Calculated properties

Calculations on the band of the skeletal bend at CH bonded to two C and Ru (mixed with the antisymmetric Ru-C stretch of CH bonded to two C and Ru; the lower in wavenumber of 2 such; 2 modes per cell) at the reacting site after the step RuCp2 → Ru(C5H5)* + C5H5* on bare Al(111) (1.1 nm² cell) with PBEsol (remark: such values missed their lab check in r2SCAN+rVV10; the product may have lower forms) yield an intensity-weighted mean harmonic frequency of 565 cm^-1. With r²SCAN+rVV10, we obtain for a loss peak (mostly the antisymmetric C-H stretch of CH3 bonded to Si) in the infrared difference spectrum (after less before, reacting groups only, field normal to the surface, 20 cm-1 line width) of the step O-SiMe3* + ZrCl4 → O-ZrCl3* + SiMe3Cl (earlier: SiMe3(NMe2) binds at O-H and loses NMe2 as HNMe2) on α-cristobalite SiO2(101) surface with 4.9 single silanol groups per nm² (1.6 nm² cell) (remark: such values missed their lab check in r2SCAN+rVV10; the product may have lower forms) a vibrational frequency in the harmonic approximation of 3097 cm^-1. Calculations on the band of the symmetric Si-C stretch of CH3 bonded to Si (one mode per cell) at the reacting site after the step SiMe3Cl → SiMe3* + Cl* on bare (100) surface of TiN (1.2 nm² cell) with PBEsol (remark: such values missed their lab check in r2SCAN+rVV10; the product may have lower forms) yield a vibrational frequency in the harmonic approximation of 597 cm^-1. With PBEsol, we obtain for the band of the antisymmetric N-C stretch of CH3 bonded to N (mixed with the rock of CH3 bonded to N; one mode per cell) at the reacting site before the step SiMe3* → SiMe2* + Me* (earlier: SiMe3(NMe2) dissociates at its bond to NMe2) on bare Ru(0001) (1.0 nm² cell) (remark: such values missed their lab check in r2SCAN+rVV10) a vibrational frequency in the harmonic approximation of 1132 cm^-1. Calculations on substitutional molybdenum on the indium site complexed with substitutional nitrogen on the oxygen site in bixbyite diindium trioxide (Ia-3, cubic) (charge +2, C1 symmetry, local vibrational mode: the 2nd highest of 4 found about its light atoms, mostly of atoms other than the defect's N) with RPBE at r²SCAN's lattice (remark: its lab check passed, but had no case like this) yield a vibrational frequency in the harmonic approximation of 659 cm^-1. Calculations on the band of the wag of H bonded to Mo and Si (one mode per cell) at the reacting site after the step SiH3(NiPr2) → SiH3* + NiPr2* on clean Mo(110) (1.1 nm² cell) with r²SCAN+rVV10 (remark: such values missed their lab check in r2SCAN+rVV10; the product may have lower forms) yield a vibrational frequency in the harmonic approximation of 350 cm^-1 and a harmonic wavenumber ν̃ of the deuterated analogue (D instead of H) of 251 cm^-1. Calculations on the band of the Al-O stretch of OH bonded to two Al (one mode per cell) at the reacting site after the step O-H* + SiCl4 → O-SiCl3* + HCl on hydroxylated α-Al2O3(0001) (15.3 bridging OH/nm²) (1.4 nm² cell) with rev-vdW-DF2 (remark: such values missed their lab check in r2SCAN+rVV10; the product may have lower forms; less sure, as it couples to atoms that were held) yield a vibrational frequency in the harmonic approximation of 668 cm^-1. Calculations on a sulfur-site vacancy complexed with the hydrogen interstitial in molybdenite (moly disulfide) (P63/mmc, hexagonal) (2H polytype, at the measured lattice, charge +1, C3v symmetry, local vibrational mode: the highest of 2) with PBEsol yield a vibrational frequency in the harmonic approximation of 1019 cm^-1. Calculations on substitutional aluminum on the zinc site complexed with a zinc-site vacancy in zinc-blende ZnS (charge -1, Cs symmetry, local vibrational mode: the 5th highest of 5 found about its light atoms, mostly of atoms other than the defect's Al, in a phonon gap) with r2SCAN (remark: its lab check passed, but had no case like this; the defect has a further local mode, which wasn't calculated) yield a vibrational frequency in the harmonic approximation of 252 cm^-1. Calculations on substitutional magnesium on the indium site complexed with substitutional nitrogen on the phosphorus site in indium monophosphide (InP) (charge -1, C3v symmetry, local vibrational mode: the 2nd highest of 4, 2-fold degenerate) with HSE06 at r²SCAN's lattice yield an ω_harm (64-site cell, 1 k-point) of 464 cm^-1. Calculations on substitutional boron on the gallium site complexed with substitutional oxygen on the arsenic site in gallium monoarsenide (GaAs) (charge +1, Cs symmetry, local vibrational mode: the 3rd highest of 4) with RPBE at r²SCAN's lattice (remark: the structure may be metastable in r2SCAN) yield an ω_harm (64-site cell, 1 k-point) of 418 cm^-1. With rev-vdW-DF2, we obtain for the band of the bend of OH bonded to Ga and Si (the higher in wavenumber of 2 such; one mode per cell) at the reacting site after the step O-SiH2(NHtBu)* + H2O → O-SiH2(OH)* + tBuNH2 (earlier: SiH2(NHtBu)2 binds at O-H and loses NHtBu as tBuNH2) on amorphous InGaZnO4 with 6.9 OH per nm² (1.2 nm² cell) (remark: such values missed their lab check in r2SCAN+rVV10; one small patch, and a learned potential made the glass; the product may have lower forms) a vibrational frequency in the harmonic approximation of 891 cm^-1. With rev-vdW-DF2, we obtain for the band of the bend of NH bonded to two Si (one mode per cell) at the reacting site after the step N-H* + SiPh(OMe)3 → N-SiPh(OMe)2* + MeOH on β-Si3N4(0001) with 6.0 NH2/nm² and 6.0 NH/nm² (1.5 nm² cell) (remark: such values missed their lab check in r2SCAN+rVV10; the product may have lower forms) a vibrational frequency in the harmonic approximation of 1208 cm^-1. Calculations on substitutional beryllium on the zirconium site in monoclinic zirconium(IV) oxide (charge -2, C1 symmetry, local vibrational mode: the highest of 2) with RPBE at r²SCAN's lattice (remark: its lab check passed, but had no case like this) yield a vibrational frequency in the harmonic approximation of 991 cm^-1. With r²SCAN+rVV10, we obtain for the band of the symmetric Rh-Ti stretch of Ti bonded to two Cl and four Rh (mixed with the symmetric Ti-Cl stretch of Cl bonded to Rh and Ti; one mode per cell) at the reacting site after the step TiCl3* → TiCl2* + Cl* (earlier: TiCl4 dissociates at its bond to Cl) on clean Rh(111) (1.0 nm² cell) (remark: such values missed their lab check in r2SCAN+rVV10; the product may have lower forms) a vibrational frequency in the harmonic approximation of 338 cm^-1. Calculations on the band of the antisymmetric N-H stretch of weakly hydrogen-bonded NH2 bonded to Al (2 modes per cell) at the reacting site before the step N-H* + N-Hf(NH2)3* → (N)2Hf(NH2)2* + NH3 (earlier: HfCl4 binds at N-H and loses Cl as HCl, then NH3 replaces the grafted group's Cl with NH2, releasing HCl (three times)) on NH2/H-terminated AlN(10-10) (one NH2 on each surface Al, one H on each surface N) (0.9 nm² cell) with rev-vdW-DF2 yield an intensity-weighted mean harmonic frequency of 3460 cm^-1. With rev-vdW-DF2, we obtain for the band of the torsion of CH3 bonded to N (4 modes per cell) at the reacting site after the step Hf(NMe2)4 → Hf(NMe2)3* + NMe2* on clean Ir(111) (1.0 nm² cell) (remark: such values missed their lab check in r2SCAN+rVV10; the product may have lower forms) an intensity-weighted mean harmonic frequency of 306 cm^-1. With PBEsol, we obtain for the band of the Si-Cl stretch of Cl bonded to Si (one mode per cell) at the reacting site before the step Cl* + H* → HCl(g) (with one atom from each of two neighbouring top atoms that aren't dimerised (SiH-Cl and GeH-H); each site atom also has an outer H) on otherwise H-terminated Si(001)-2×1 (2.4 nm² cell) a vibrational frequency in the harmonic approximation of 521 cm^-1. Calculations on P on Si's site next to Sc on Si's site in 4H-SiC (P63mc) (4H polytype, charge +1, C1 symmetry, local vibrational mode: the only one, mostly of atoms other than the defect's P, in a phonon gap) with HSE06 at r²SCAN's lattice (remark: its lab check passed, but had no case like this) yield a vibrational frequency in the harmonic approximation of 679 cm^-1. With RPBE at r²SCAN's lattice, we obtain for Al on Hf's site next to Si on Hf's site in HfO2 (Pca21) (charge -1, C1 symmetry, local vibrational mode: the 2nd highest of 3, mainly a stretch of O-Si) (remark: its lab check passed, but had no case like this) a vibrational frequency in the harmonic approximation of 863 cm^-1. With r²SCAN+rVV10, we obtain for the band of the N-H stretch of weakly hydrogen-bonded NH bonded to three Ga (one mode per cell) at the reacting site before the step N-H* + HfCl4 → N-HfCl3* + HCl on NH2/H-terminated GaN(10-10) (one NH2 on each surface Ga, one H on each surface N) (1.0 nm² cell) a vibrational frequency in the harmonic approximation of 3332 cm^-1 and a harmonic wavenumber ν̃ of the deuterated analogue (D instead of H) of 2434 cm^-1. With PBEsol at r²SCAN's lattice, we obtain for Si on Zn's site next to Sn on Zn's site in wurtzite ZnO (P63mc) (charge +2, Cs symmetry, local vibrational mode: the 3rd highest of 6) (remark: its lab check passed, but had no case like this) a vibrational frequency in the harmonic approximation of 794 cm^-1.